Computed values

We ran DFT-HSE06 on Y4AgAl3 [I4/mmm] and found that its V/N is 23.8 Å³/atom.